First-principles data

formula; space group; system; functional; remark; result
SrTiO3 with the perovskite structure; -; (110) film clamped to the lattice of CaRuO3, space group Imma, pseudocubic axes a ≤ b; LDA; "the same calculation in r2SCAN+rVV10 missed its lab check; functionals disagree on whether it's polar; r2SCAN+rVV10 missed a lab check of how strain shifts anatase's soft mode; omits the quantum motion that keeps real SrTiO3 non-polar"; "fractional soft-mode contribution to ε_ion along a 0.50; ratio of the soft-mode dielectric strength to the ionic permittivity along b 0.50"
underdense amorphous InGaZnO4 of density 5.53 g/cm³; -; "Zn atom (bonded to 3 O; 3.89 Å from the defect) at an O vacancy holding one H (charge -1; as H on metal; the missing O was bonded to 1 Ga and 2 Zn; nearest metals Zn at 1.2 Å, Zn at 1.8 Å, Ga at 1.9 Å, Zn at 3.3 Å and Ga at 3.8 Å)"; r²SCAN; "such values missed their lab check; a learned potential made the glass; it may ionize in a larger cell; metals trap two of the electrons, and in HSE06 such forms are almost never as stable as charge +1"; "nuclear quadrupole coupling constant C_Q of ⁶⁷Zn 54.5 MHz; EFG asymmetry parameter η 0.76"
one Pb atom on free-standing monolayer 1H-MoS2 with O in place of one S of the upper face; -; where it lands from above, in a periodic sheet of 81 atoms; HSE06+rVV10 on r2SCAN+rVV10 geometries; -; "HOMO level, with the atom-side vacuum level as zero -4.44 eV; energy of the lowest unoccupied state referenced to the atom-side vacuum level -4.11 eV"
In-Ga-Zn oxide (amorphous, 1:2:1 metal atomic ratio); -; "O atom (bonded to 2 In and 2 Zn; 3.00 Å from the defect) at interstitial H (charge +1; as a hydroxyl; nearest metals Ga at 2.5 Å, Zn at 2.5 Å, Zn at 2.6 Å, In at 2.8 Å and Ga at 3.0 Å)"; r²SCAN; "such values missed their lab check; a learned potential made the glass; the sign means little, as η is near 1"; "¹⁷O C_Q -2.39 MHz; EFG asymmetry parameter η 0.98"
gaseous ReO2F2; -; name: difluorodioxorhenium; binary-encounter-Bethe (BEB) theory on G0W0 levels//ωB97X-D3(BJ); not checked against measurements; "peak total electron-impact ionisation cross-section 9.45 Å²; electron energy at the ionization cross section maximum 105 eV"
TiAl3; I4/mmm; Br trapped at a vacancy of Al, the lowest of the inequivalent Al sites, Br next to 4 Ti and 8 Al, including the vacancy's formation, Br taken from HBr with release of H2, removed Al referred to the pure element; PBEsol on rescaled r2SCAN geometries; not checked against measurements; "energy of solution ΔE_sol (ZPE not included) 1.98 eV; solution energy with zero-point vibrational energy (ZPVE) evaluated at the r2SCAN level 1.98 eV"
In-Ga-Zn oxide (amorphous, 1:3:2 metal atomic ratio); -; O atom (bonded to 1 In, 1 Ga and 1 Zn at 1.87 to 2.03 Å), undefected host, quenched structure no. 6; r²SCAN; "such values missed their lab check; a learned potential made the glass"; "¹⁷O C_Q 5.64 MHz; EFG asymmetry parameter η 0.58"
gas-phase protolysis SiH(N(CH3)2)3 + CH3OH → SiH(N(CH3)2)2(OCH3) + HN(CH3)2; -; -; ωB97X-D3(BJ); -; "ΔS‡ (298 K, 1 bar, singlet path, vs. separated reactants) -178.9 J/(mol K); vibrational zero-point component of Δ‡H on the singlet PES referenced to the separated reactants -0.4 kJ mol⁻¹"
missing O atom near the interface of amorphous HfO2 with amorphous SiO2; -; 2.0 Å into the a-HfO2 from interface 1; r²SCAN; "one site in one model; a metastable level in HSE06; the glass itself may hold the carrier; the defect moves or rebonds away from this site; a nearby site is lower; a lower state of another sort isn't counted; a lower structure may be missing; the same calculation in HSE06 missed its lab check"; defect level (+2/+1) above EV of a-HfO2 3.58 eV
magnesium oxide; -; (B(Mg)–Sc(Mg)) defect complex, charge +2, atom: O with 1 B at 1.41 Å and 4 Mg at 2.18 to 2.25 Å, 1.4 Å from the defect; PBEsol ΔSCF on r2SCAN geometries; such values missed their lab check; O 1s binding energy shift with respect to the pristine bulk 2.55 eV
Ga-Zn-O in the amorphous phase (Ga:Zn at. ratio 1:1); -; "O atom (bonded to 1 Ga and 2 Zn; 3.12 Å from the defect) at interstitial H (charge +1; as a hydroxyl; nearest metals Zn at 2.4 Å, Zn at 2.4 Å, Zn at 2.4 Å, Zn at 2.7 Å and Ga at 2.7 Å)"; HSE06 on r2SCAN geometries; "such values missed their lab check; a learned potential made the glass"; ¹⁷O C_Q 4.91 MHz
(0001)-oriented AlN with three-quarters of a monolayer of fluorine atoms, referenced to the topmost aluminum layer; -; "C atom (bonded to 3 H and In; C-In 2.11 Å) of intact adsorbed InMe3, adsorbate coverage of 1.00 per nm²"; r2SCAN ΔSCF on r2SCAN+rVV10 geometries; "its lab check passed, but had no case like this; the slab has an unscreened polarization field; partly dissociated, with a bond stretched by over 18%; the slab's own field lowers the top's lines by roughly 0.55 eV against the substrate's; at best metastable, as a reacted form is lower; a bond of the surface opens"; binding energy Eb of the carbon 1s level with respect to the vacuum level of the surface without adsorbates (calibrated to one measured line) 290.65 eV
a 5-atom Zn cluster on bare NiAl(110); -; lowest flat-lying form; r2SCAN+rVV10; the flat form isn't level; "r_min(Zn-Zn) within the cluster 2.50 Å; min. distance to a surface nickel atom 2.43 Å; cluster net charge from Bader analysis 0.00 e; cluster-projected net spin moment, Hirshfeld scheme 0.0 μB; adhesion energy relative to the free cluster frozen in its supported geometry (positive = bound) 7.31 eV"
BSG (Si30B8O72, B:Si = 4:15); -; reaction Si-O + NH3 → Si-NH2 + H-O of one molecule with one Si-O bond, at a typical Si–O–Si linkage of 153°, breaking bond 1.61 Å, target Si bonded to 4 O, leaving O to 2 Si; transition-state theory on r2SCAN+rVV10; "not checked against measurements; the glass is a bond-switching model; other bonds change too; may be several orders of magnitude too high; includes the molecule's move from another atom, where it may react more easily; no tunnelling or back reaction"; lg k at 25 °C (rate constant k in s⁻¹, reactant molecule already beside the bond) -23.2
rutile-type TiO2 with 1 substitutional La on the Ti sublattice and 1 interstitial Li per 8-formula-unit cell; -; lowest-energy configuration found, relaxed to zero stress, space group P1, parent rutile axes with a ≤ b; r2SCAN+rVV10; "this method missed its lab check; the rutile cell is partly reconstructed; the cell is polar, so this may be a frozen ferroelectric's response; undoped rutile TiO2 comes out much too soft"; ratio of the soft-mode dielectric strength to the ionic permittivity along b 0.15
monoclinic HfO2; P21/c; Nb on Hf's site next to Sc on Hf's site, charge +1, spin 1/2, about C1 symmetry, nucleus: Nb with 7 O at 1.88 to 2.28 Å, part of the defect, 4.27 Å from the atom with the most spin; DD-PBE0 on HSE06 geometries; transition-metal guests' couplings missed their lab check; "⁹³Nb Fermi contact hyperfine coupling a_iso 0.20 MHz; axial part (A∥ − A_iso)/2 of the niobium-93 hyperfine tensor -0.13 MHz"
hydrogen transfer from adsorbed CH2CHCHCH2 to the Si-terminated (10-11) surface of hexagonal MoSi2 to form adsorbed CH2CHCHCH; -; -; harmonic transition-state theory on RPBE//rev-vdW-DF2; -; "lg(k_fwd/s⁻¹) at 200 °C 4.3; lg(k_fwd/s⁻¹) at 300 °C 5.6; lg(k_fwd/s⁻¹) at 400 °C 6.6; log₁₀(k_−1/s⁻¹), reverse step, per site with θ = 1 for each reacting adsorbate, T = 300 °C 6.8; log10 of the reactive sticking probability at 300 °C -8.0"
one In atom on a suspended 1H-MoS2 monolayer having a single upper-face S vacancy, with 2% biaxial tensile strain; -; at the transition state for crossing the sheet; r2SCAN+rVV10; the top is a crossing of two electronic states; energy required to deform the sheet 6.17 eV
Si3N4/GaN(1-100) interface with a nearby nitrogen vacancy; -; z = 0.5 Å into GaN, with z = 0 at interface 2, site surrounded by 3 Ga and 1 Si nearest neighbours; HSE06; "one site in one model; a metastable level; includes a wider rearrangement of the stack; not converged with the cell's size; this method missed its lab check; includes rebonding"; "ET,vert(+2→+1) − EV(GaN) 2.73 eV; reorganization energy in the final charge state, q = +2 → +1 1.71 eV; mass-weighted structural difference between the equilibrium geometries in charge states +2 and +1 11.2 amu^½ Å"
germanium; -; Ir(Ge) defect, q = -1, defect density 1×10²⁰ cm⁻³, without phonon-carrier scattering; PBEsol (partly with r2SCAN force constants) + T-matrix and Boltzmann transport; "the same calculation in r2SCAN missed its lab check on dopants that give free carriers; rough, as its electronic state depends on the k-points; the host's gap nearly or wholly closes in this functional; the force constants are rough; sensitive to a small gap between the defect's levels"; "average mass-only phonon-defect scattering rate at 0.5 THz 0.042 ns⁻¹; average mass-only phonon-defect scattering rate at 1 THz 1.1 ns⁻¹; average mass-only phonon-defect scattering rate at 1.5 THz 30 ns⁻¹; average mass-only phonon-defect scattering rate at 2 THz 41 ns⁻¹; average mass-only phonon-defect scattering rate at 3 THz 20 ns⁻¹; average mass-only phonon-defect scattering rate at 4 THz 15 ns⁻¹"
substitutional Ta atom in the top layer of Mo(111); -; -; r2SCAN+rVV10 on rescaled rev-vdW-DF2 geometries; the same calculation in rev-vdW-DF2 missed its lab check on pure metals; "substitutional formation energy E_form (Ta supplied by solid tantalum, Mo removed to solid molybdenum) -0.17 eV; E_seg (vs. equivalent site 5.2 Å deep, negative when this site is preferred) 0.22 eV"
sapphire (alumina); -; (Ga(Al)–Cu(i)) defect complex, charge +2, spin 1/2, about C1 symmetry, nucleus: Al with 6 O at 1.81 to 2.00 Å and 1 Cu at 2.24 Å, 2.24 Å from the atom with the most spin; PBEsol on HSE06 geometries; -; "aluminum-27 nuclear quadrupole coupling eQV_zz/h -2.20 MHz; atomic spin population (Voronoi partitioning) -0.003 electrons"
reaction of Al(C2H5)2Cl with HCl to form Al(C2H5)Cl2 and C2H6 in the gas phase; -; -; CCSD(T)//ωB97X-D3(BJ); -; enthalpy of reaction at 298 K -166.8 kJ mol⁻¹
removal of the CF3C(O)CC(CF3)O ligand from adsorbed Rh(CF3C(O)CC(CF3)O) on Rh(100) to form Rh* + CF3C(O)CC(CF3)O*; -; -; harmonic transition-state theory on rev-vdW-DF2; "this method missed its lab check on barriers; a bond is so stretched that an adsorbate may be little more than its pieces; a ligand is bound by another atom than usual"; "lg(k_fwd/s⁻¹) at 200 °C 5.1; lg(k_fwd/s⁻¹) at 300 °C 6.4; lg(k_fwd/s⁻¹) at 400 °C 7.4"
gaseous ScCl3(NMe3); -; name: trichloro(trimethylamine)scandium; ωB97X-D3(BJ); -; zero point energy (ZPE) 3.482 eV
silicon; -; (S(Si)–Zn(Si)) defect complex, charge +1, spin 1/2, about Cs symmetry, nucleus: Si with 4 Si at 2.36 to 2.37 Å, 3.83 Å from the atom with the most spin, mean of 2 alike; DD-PBE0 on HSE06 geometries; probably depends on the cell's size; atomic spin population (Voronoi partitioning) 0.027 electrons
Ga-Zn-O in the amorphous phase (Ga:Zn at. ratio 5:1); -; "12 O atoms (those within 4 Å of the defect) at an O vacancy (charge +2; the missing O was bonded to 3 Ga; nearest metals Ga at 1.9 Å, Ga at 2.2 Å, Ga at 2.3 Å, Ga at 3.0 Å and Ga at 3.5 Å)"; r²SCAN; "not checked against measurements; a learned potential made the glass; without the cell's charged background, about 0.2 eV higher per unit of positive charge"; initial-state ⟨EB(defect) − EB(no defect)⟩ for the O 1s level of the same atoms 0.20 eV
a-Si3N4 with NH2 and NH (reconstructed) + 5.2 HF nm⁻²; -; recoil ejection of NH3 from the surface, single-trajectory MD, 0.5899 eV outward-normal recoil of the intact NH3, which has no covalent bonds to the surface and its N 2.21 Å below the highest atom, 1.16 nm² cell, 0 K; r2SCAN molecular dynamics; "may be off, as the trajectory didn't conserve energy well; a learned potential made the glass"; "normal component of the NH3 kinetic energy after 20.8 fs 0.53 eV; normal component of the NH3 kinetic energy after 41.8 fs 0.44 eV; normal component of the NH3 kinetic energy after 65.8 fs 0.35 eV; normal component of the NH3 kinetic energy after 91.3 fs 0.30 eV; normal component of the NH3 kinetic energy after 119.8 fs 0.26 eV; normal component of the NH3 kinetic energy after 149.8 fs 0.23 eV"
amorphous In-Zn oxide (In:Zn = 1:2); -; "O atom (bonded to 2 In and 2 Zn; 3.48 Å from the defect) at interstitial H (charge +1; as a hydroxyl; nearest metals Zn at 2.3 Å, Zn at 2.4 Å, Zn at 2.5 Å, In at 2.6 Å and Zn at 2.7 Å)"; LAK on r2SCAN geometries; "such values missed their lab check; a learned potential made the glass; includes a lasting rearrangement of the glass; the sign means little, as η is near 1"; ¹⁷O C_Q 1.32 MHz
O vacancy occupied by a single H atom in amorphous In-W-Zn-O (In:W:Zn = 3:1:2); -; average over sites; HISS; "a learned potential made the glass; not checked against measurements; single trapped electrons weren't searched, and may be lower in hybrids; at some sites another trap is over 1 eV lower"; "(-1/+1) transition level below the conduction band 0.12 eV; depth of the ε(+1/-1) transition level below the CBM, after any downhill hop at each charge -0.07 eV"
an extra Au atom in amorphous Si3N4; -; charge +3, mean over cells' lowest sites; r²SCAN; "a learned potential made the glass; charge or spin leaves the guest in some cells; the guest binds to a flaw of the glass in some cells"; "Au Bader charge 0.62 e; total spin moment M_tot 0.5 μB"
GaN(10-10), with one F on each top Ga and one H on each top N; -; etch step *Ga + *NH + HF(g) + NH3(g) → *Ga-F + *NH-H + NH3(g) (HF splitting its H-F bond over Ga and NH, with NH3 as the proton's relay), 0.99 nm² cell; HSE06-D3(BJ)//r2SCAN+rVV10; -; "calculated electronic band gap of the thin slab prior to the step, with surface states included 3.86 eV; slab HOMO energy vs. vacuum before the reaction step -8.71 eV; lowest unoccupied level of the slab relative to the vacuum level before reaction -4.86 eV"